Calculated properties

HSE06 hybrid DFT gives LiTiPb2O6 [R3] (ε_[1-100] = +1.5%, uniaxial) a N(E) within ~0.2 eV of EF of 0.184 states/eV per atom.